DFT results

Crystal & Space group & Case & Method & Transition level above valence band (0/-1) [eV] & Transition level below conduction band (0/-1) [eV] \\
\hline
strontium gallate & P2_1/c, monoclinic & Li at the Sr position (LiSr), atomic position 4e: 0.46, 0.74, 0.15 & HSE06 hybrid DFT & 1.15 & 3.78 \\